[DFT-r2SCAN] MnCo₄Pb₆ (space group Cm, No. 8): maximum local moment m_max = 4.12 μ_B, magnetisation μ_0M = 0.48 T, absolute DOS spin polarization at E_F = 21 %
[DFT-r2SCAN] MnRh₄Sn₆ (space group I4̄2m, No. 121) (remark: the magnetic order is undecided): maximum local moment m_max = 4.57 μ_B, magnetisation μ_0M = 0.00 T, absolute DOS spin polarization at E_F = 0.00 %, FM stabilisation energy against the most favourable competing order = -2.8 meV per magnetic atom
[DFT-r2SCAN] Mn₃Ge₂ (space group R3̄m, No. 166): maximum local moment m_max = 3.21 μ_B, magnetisation μ_0M = 0.00 T, absolute DOS spin polarization at E_F = 0.00 %, FM stabilisation energy against the most favourable competing order = -96 meV per magnetic atom
[DFT-r2SCAN] Zr₈FeRh₃ (space group C222, No. 21) (remark: the magnetic order is undecided): maximum local moment m_max = 2.44 μ_B, magnetisation μ_0M = 0.11 T, absolute DOS spin polarization at E_F = 0.00 %, FM stabilisation energy against the most favourable competing order = 3 meV per magnetic atom